DFT results

1. ordered PbS0.5Se0.25Te0.25 (space group R-3m, no. 166): PBEsol (remark: without LO-TO splitting) top zone-centre optical mode 216 cm⁻¹
2. PdRh2La2 (space group P4/mbm, no. 127): SevenNet-l3i5 (machine-learned potential) (remark: without LO-TO splitting) top zone-centre optical mode 153 cm⁻¹
3. Mo5V4 (space group I4/mmm, no. 139): PET-OMat-S (machine-learned potential) (remark: without LO-TO splitting) top zone-centre optical mode 291 cm⁻¹
4. BiZr2O2 (space group I4/mmm, no. 139): SevenNet-l3i5 (machine-learned potential) (remark: without LO-TO splitting) top zone-centre optical mode 414 cm⁻¹
5. Bi2O2BrI (space group P4mm): rVV10 (remark: without LO-TO splitting) top zone-centre optical mode 423 cm⁻¹
6. Cu3Pt2Co2 (space group C2/m, no. 12): PET-OMat-S (machine-learned potential) (remark: without LO-TO splitting) top zone-centre optical mode 244 cm⁻¹
7. Ga3PdPt2Mg3 (space group P-62m, no. 189): SevenNet-0 (machine-learned potential) (remark: doubtful: it relaxed to a cell whose proportions differ from the given one's by over 8%; without LO-TO splitting) top zone-centre optical mode 228 cm⁻¹
8. Al4NiPtRu2 (space group R-3m, no. 166): PET-OMat-S (machine-learned potential) (remark: without LO-TO splitting) top zone-centre optical mode 341 cm⁻¹
9. ordered Mg0.2Zn0.8Sc (space group P4/mmm, no. 123): PBEsol (remark: without LO-TO splitting) top zone-centre optical mode 251 cm⁻¹
10. In2S2Se (space group R-3m, no. 166): MACE-MPA-0+D3(BJ) (machine-learned potential) (remark: without LO-TO splitting) top zone-centre optical mode 276 cm⁻¹
11. ScPtAgZn (space group F-43m): MACE-MPA-0 (machine-learned potential) (remark: without LO-TO splitting) top zone-centre optical mode 202 cm⁻¹
12. Hf3SiN (space group Cmcm): PBEsol (remark: without LO-TO splitting) top zone-centre optical mode 594 cm⁻¹